DFT results

PBEsol gives TiZn<sub>3</sub>Ga<sub>3</sub> intermetallic [R-3m, No. 166] a bulk resistivity at room temperature of 15.9 μΩ·cm. r2SCAN predicts that the tin silicide SnSi<sub>2</sub> [I-4m2, No. 119] (+1% biaxial strain in the (001) plane) has a calculated smallest direct gap of 0.456 eV. r2SCAN gives Na<sub>2</sub>InAlSeS<sub>3</sub> [P1, No. 1] an average bond length from S to its 4 closest atoms of 2.573 Å. PET-MAD-S 1.6 (machine-learned potential) gives the hafnium niobium aluminum carbide Hf<sub>3</sub>NbAl<sub>2</sub>C<sub>2</sub> [P3m1, No. 156] a bulk modulus B<sub>0</sub> of 140 GPa. PBEsol gives AgNbSe3 [Cmcm] a Debye temperature from elastic wave velocities of 256.9 K. optB86b-vdW gives RhPdAg<sub>4</sub> intermetallic [Pmmm, No. 47] (remark: doubtful: it includes the strain energy of another functional's geometry) an enthalpy of formation of 0.11 eV/atom. r²SCAN+D4 predicts that Al<sub>5</sub>As<sub>2</sub>P<sub>3</sub> [R3m, No. 160] (+1.5% biaxial strain in the (0001) plane) has an energy difference ΔE with respect to the unstrained lattice of 5.592 meV atom⁻¹ and a direction-averaged in-plane stress σ<sub>ip</sub> (positive for tension) of 2.749 GPa. r2SCAN gives CsSnTe<sub>2</sub>S [P1, No. 1] a volume per atom of 39.8 Å³ per atom. PBEsol predicts that the barium calcium selenide BaCa<sub>3</sub>Se<sub>4</sub> [P4/mmm, No. 123] has a lowest optical phonon frequency at Γ (imaginary shown as negative) of 45.58 cm-1, a mean electronic dielectric constant ε<sub>∞</sub> of 5.778, a mean long-wavelength refractive index of 2.404 and a birefringence n<sub>∥</sub> − n<sub>⊥</sub> relative to the optic axis of 0.001. PBEsol predicts that copper aluminium diselenide [P4<sub>2</sub>/m, No. 84] (remark: doubtful) has a mean κ<sub>lat</sub> (T = 300 K) of 1.032 W/(m K), a 300 K lattice thermal conductivity (LTC) transverse to the c axis of 0.624 W/(m K), a κ<sub>L</sub> along the c axis at room temperature of 1.846 W/(m K) and a lattice thermal conductivity (κ<sub>xx</sub> + κ<sub>yy</sub> + κ<sub>zz</sub>)/3 at room temperature with one isotope per element of 1.036 W/(m K). r2SCAN gives Heusler HfPd<sub>2</sub>Sn [Fm-3m, No. 225] a volume per atom of 17.6 Å³ per atom. r2SCAN gives the tantalum titanium tungsten carbide TaTi<sub>2</sub>W<sub>3</sub>C<sub>3</sub> [P3m1, No. 156] a volume per atom of 12.7 Å³ per atom. PBEsol gives Cd<sub>2</sub>MgS<sub>2</sub>Te [Imm2, No. 44] a Debye temperature from elastic wave velocities of 204.9 K. TM predicts that RuRh<sub>3</sub> intermetallic [Pmmm, No. 47] has a volume per atom of 13.7 Å³ per atom. LDA predicts that Ga<sub>3</sub>BAsSb<sub>2</sub>P [Pm, No. 6] has a volume per atom of 21.4 Å³ per atom. r2SCAN predicts that Cd<sub>2</sub>BiSbO<sub>6</sub> [R-3, No. 148] has an ε<sub>s</sub> of 44.4. r²SCAN-L predicts that Mg<sub>2</sub>CoCu<sub>3</sub> intermetallic [R-3m, No. 166] has an enthalpy of formation of 0.00 eV/atom. HSE06 predicts that Sr<sub>6</sub>Mg<sub>3</sub>Zn<sub>2</sub>Cu intermetallic [Cmmm, No. 65] has a D(E) averaged from about 0.4 eV below to about 0.4 eV above E<sub>F</sub> of 0.720 states/eV per atom, a highest zone-center phonon frequency of the computed cell of 160.2 cm-1 and a mixing energy relative to Sr<sub>2</sub>MgZn and Sr<sub>2</sub>MgCu in the P4/mmm structure of 3.054 meV atom⁻¹. HISS predicts that Zn<sub>3</sub>Al intermetallic [C2/m, No. 12] (+1% biaxial strain in the (010) plane) (remark: doubtful: the k-mesh, or the interpolation on it, may be too coarse) has a volume per atom of 15.5 Å³ per atom. MACE-MPA-0 (machine-learned potential) predicts that Sc<sub>6</sub>Bi<sub>2</sub>SbS<sub>3</sub> [C2/m, No. 12] (+0.8% uniaxial strain along [010]) has a volume per atom of 21.8 Å³ per atom. PBE0-1/3 gives Cd6S3Se2Te [R3m] a calculated smallest direct gap of 1.889 eV. MS-PBEl gives In<sub>2</sub>BN<sub>2</sub>As [P3m1, No. 156] a D(E) averaged from about 0.4 eV below to about 0.4 eV above E<sub>F</sub> of 0.129 states/eV per atom. LDA gives YHBrI [R3m] a bulk modulus B<sub>0</sub> of 34 GPa. rev-vdW-DF2 gives AlTe [R3m] (at 8 GPa) (remark: doubtful: two programs disagree under rev-vdW-DF2) a 300 K lattice thermal conductivity (LTC) transverse to the c axis of 8.211 W/(m K).